First-principles data

Crystal & Space group & Functional & Result \\
\hline
NpAu2Si2 & I4/mmm & r²SCAN & unscreened Drude plasma frequency ħω_p 3.86 eV; lowest plasmon energy ħω_pl 14.29 eV; solar-weighted absorptance of an optically thick sample 46 %; daylight transmittance of a 10 nm film 24 %; average interband ε₂ between 800 and 2500 nm 29 \\
Zr$_{2}$NiIr & No. 11 & r²SCAN & unscreened Drude plasma frequency ħω_p 3.88 eV; minimum unscreened plasma energy over polarizations 3.29 eV; lowest plasmon energy ħω_pl 14.23 eV; −Re(ε)/Im(ε) at a wavelength of 633 nm 0.03; solar-weighted absorptance of an optically thick sample 41 %; daylight transmittance of a 10 nm film 21 % \\
Hf$_{2}$Rh$_{5}$Pt & No. 55 & r²SCAN & unscreened Drude plasma frequency ħω_p 5.30 eV; minimum unscreened plasma energy over polarizations 5.15 eV; lowest plasmon energy ħω_pl 10.27 eV; −Re(ε)/Im(ε) at a wavelength of 633 nm 0.41; solar-weighted absorptance of an optically thick sample 40 %; daylight transmittance of a 10 nm film 33 % \\
LaAu$_{3}$Al$_{3}$ & No. 59 & r²SCAN & unscreened Drude plasma frequency ħω_p 4.36 eV; minimum unscreened plasma energy over polarizations 3.61 eV; lowest plasmon energy ħω_pl 13.36 eV; −Re(ε)/Im(ε) at a wavelength of 633 nm 0.20; solar-weighted absorptance of an optically thick sample 38 %; daylight transmittance of a 10 nm film 29 % \\